r²SCAN+U gives Sr₃WO₆ (space group I4₁, no. 80) (without spin polarization) a volume of 14.4 Å3/atom.
hybrid DFT (HSE06) gives GaCl2F (space group Immm) a calculated Eg (direct) of 5.22 eV.